{"compound": "HSI", "space_group": "#4", "method": "r2SCAN+D4", "density [g/cm³]": 3.58, "energy above the lowest-energy combination of other phases [meV/atom]": 94}
{"compound": "wadsleyite (magnesium orthosilicate)", "method": "DFT (r2SCAN)", "density [g/cm³]": 3.47, "energy above the lowest-energy combination of other phases [meV/atom]": 38, "cohesive energy E_c [eV per atom]": 5.82, "measured": "density = 3.474 g/cm³ (β, 300 K)"}
{"compound": "ThN2 (thorium dinitride)", "space_group": "#139", "method": "DFT (r2SCAN)", "density [g/cm³]": 10.91, "energy above the lowest-energy combination of other phases [meV/atom]": 191, "cohesive energy E_c [eV per atom]": 6.42, "density of states at the Fermi energy [per eV per atom]": 0.29}
{"compound": "Ba2FeTiO6", "space_group": "#139", "method": "DFT (r2SCAN)", "density [g/cm³]": 6.19, "cohesive energy E_c [eV per atom]": 5.82}
{"compound": "Ca5PtCd2", "space_group": "#69", "method": "DFT (r2SCAN)", "density [g/cm³]": 4.30, "energy above the lowest-energy combination of other phases [meV/atom]": 26, "cohesive energy E_c [eV per atom]": 2.77, "density of states at the Fermi energy [per eV per atom]": 0.69}
{"compound": "Cs2RbAuF6", "space_group": "#139", "method": "r2SCAN+rVV10", "density [g/cm³]": 5.14, "energy above the lowest-energy combination of other phases [meV/atom]": 35, "cohesive energy E_c [eV per atom]": 3.48}
{"compound": "CsMnReCl7", "space_group": "#156", "method": "r2SCAN+U", "density [g/cm³]": 3.67, "energy above the lowest-energy combination of other phases [meV/atom]": 88}
{"compound": "CsLiF2", "space_group": "#15", "method": "r2SCAN+rVV10", "density [g/cm³]": 4.29, "energy above the lowest-energy combination of other phases [meV/atom]": -4, "cohesive energy E_c [eV per atom]": 4.11}
{"compound": "KAu2BiP2", "space_group": "C2/c", "method": "r2SCAN+rVV10", "density [g/cm³]": 7.89, "energy above the lowest-energy combination of other phases [meV/atom]": 117, "cohesive energy E_c [eV per atom]": 3.23}
{"compound": "RhSbS", "space_group": "#198", "method": "DFT (r2SCAN)", "density [g/cm³]": 7.63, "energy above the lowest-energy combination of other phases [meV/atom]": -130, "cohesive energy E_c [eV per atom]": 4.32, "measured": "density = 7.79 g/cm³ (pyrite type, 298 K, ordered, X-ray density)"}
{"compound": "C4H2S4", "space_group": "#1", "method": "rev-vdW-DF2", "density [g/cm³]": 1.94, "energy above the lowest-energy combination of other phases [meV/atom]": 265}
{"compound": "HfNbN2", "space_group": "P4/mmm", "system": "no spin", "method": "DFT (r2SCAN)", "density [g/cm³]": 11.13, "cohesive energy E_c [eV per atom]": 7.09, "density of states at the Fermi energy [per eV per atom]": 0.43}
{"compound": "Na2Mn4CdP4", "space_group": "#25", "method": "DFT (r2SCAN)", "density [g/cm³]": 3.75, "energy above the lowest-energy combination of other phases [meV/atom]": 34, "cohesive energy E_c [eV per atom]": 3.25}
{"compound": "LaFe2Si3", "space_group": "#63", "method": "DFT (r2SCAN)", "density [g/cm³]": 6.04, "cohesive energy E_c [eV per atom]": 5.01, "density of states at the Fermi energy [per eV per atom]": 0.547}
{"compound": "BiCuMo2O8", "space_group": "I-4", "method": "r2SCAN+rVV10", "density [g/cm³]": 6.66, "energy above the lowest-energy combination of other phases [meV/atom]": 34, "cohesive energy E_c [eV per atom]": 5.22}
{"compound": "(CH3OF)(HCl)", "space_group": "#4", "method": "r2SCAN+D4", "density [g/cm³]": 1.59}